Calculated properties

| compound | system | functional | remark | segregation energy ΔE_seg from a bulk Cu substitutional site (negative if bound) [eV] |
|---|---|---|---|---|
| Cu (fcc) sigma-9 (114)[1-10] symmetric tilt boundary containing Ag | substituting for Cu 0.6 Å from the boundary plane, one solute atom per 1.08 nm² | r2SCAN | this method missed its lab check | 0.01 |